Relaxed structures from a DFT study of the gas-phase ligand exchange Cu(acac)2 + Al(CH3)3 → Cu(acac)(CH3) + Al(acac)(CH3)2; acac: acetylacetonate

They can include metastable forms and fragments. Learned potentials proposed many of the starting structures.

A free molecule (6 C, 1 Cu, 10 H and 2 O atoms, doublet), relaxed in ωB97X-D3(BJ):
19
pbc="F F F"
Cu -0.254 -1.652 -0.872
C 0.16 -3.522 -0.748
H -0.284 -4.065 -1.6
H 1.253 -3.655 -0.754
H -0.242 -3.923 0.196
C -1.395 2.322 -1.553
H -1.217 3.256 -1.005
H -0.996 2.414 -2.576
H -2.479 2.148 -1.641
C -0.76 1.126 -0.886
O -0.937 0.013 -1.484
C -0.039 1.299 0.307
H 0.033 2.309 0.708
C 0.6 0.267 1.028
C 1.34 0.612 2.3
H 2.389 0.295 2.198
H 1.301 1.684 2.536
H 0.905 0.036 3.131
O 0.623 -0.964 0.716

The products' complex (1 Al, 13 C, 1 Cu, 23 H and 4 O atoms, doublet), relaxed in ωB97X-D3(BJ):
42
pbc="F F F"
Cu -1.402 -0.073 0.916
C 0.643 -2.238 2.487
H 0.762 -1.285 3.025
H 1.265 -3.008 2.96
H -0.416 -2.524 2.559
C 1.006 -2.036 1.045
O 0.379 -1.068 0.435
C 1.94 -2.836 0.419
H 2.415 -3.63 0.994
C 2.236 -2.72 -0.973
C 3.129 -3.736 -1.636
H 4.009 -3.216 -2.046
H 2.589 -4.182 -2.485
H 3.456 -4.527 -0.949
O 1.778 -1.805 -1.698
C 0.325 3.227 -1.262
H 1.33 3.3 -0.821
H -0.052 4.235 -1.48
H 0.423 2.659 -2.198
C -0.58 2.486 -0.315
O -0.28 1.253 -0.08
C -1.658 3.143 0.27
H -1.8 4.192 0.013
C -2.579 2.567 1.187
C -3.666 3.443 1.767
H -3.588 3.424 2.865
H -3.612 4.481 1.413
H -4.645 3.014 1.503
O -2.585 1.367 1.573
Al 0.926 -0.128 -1.121
C -0.378 -0.147 -2.599
H -1.207 -0.829 -2.327
H -0.845 0.822 -2.838
H 0.057 -0.549 -3.529
C 2.629 0.829 -0.834
H 2.94 1.41 -1.721
H 3.453 0.123 -0.625
H 2.589 1.532 0.016
C -2.566 -1.546 1.447
H -2.21 -2.515 1.062
H -2.644 -1.579 2.546
H -3.564 -1.329 1.034

The reactants' complex (1 Al, 13 C, 1 Cu, 23 H and 4 O atoms, doublet), relaxed in ωB97X-D3(BJ):
42
pbc="F F F"
Cu 0.192 0.599 0.719
C 1.747 -0.211 4.512
H 2.731 -0.539 4.145
H 1.862 0.819 4.882
H 1.424 -0.866 5.332
C 0.776 -0.212 3.356
O 1.089 0.564 2.396
C -0.368 -1.026 3.409
H -0.513 -1.647 4.293
C -1.362 -1.049 2.416
C -2.58 -1.92 2.59
H -2.619 -2.398 3.577
H -2.566 -2.695 1.807
H -3.484 -1.313 2.432
O -1.328 -0.382 1.333
C -1.633 1.287 -3.053
H -2.607 0.986 -2.638
H -1.272 0.456 -3.677
H -1.748 2.185 -3.672
C -0.668 1.5 -1.925
O -0.536 0.484 -1.11
C 0.032 2.677 -1.776
H -0.137 3.468 -2.507
C 1.064 2.876 -0.804
C 1.955 4.084 -0.946
H 2.33 4.39 0.04
H 1.439 4.919 -1.44
H 2.82 3.801 -1.568
O 1.321 2.097 0.146
Al -0.011 -1.337 -1.608
C 1.269 -1.731 -0.128
H 0.849 -2 0.856
H 1.803 -2.635 -0.478
H 2.07 -0.985 0.036
C -1.686 -2.372 -1.643
H -2.354 -2.061 -2.466
H -2.25 -2.252 -0.703
H -1.502 -3.453 -1.779
C 0.946 -1.058 -3.324
H 1.485 -0.094 -3.362
H 1.715 -1.843 -3.445
H 0.309 -1.113 -4.224
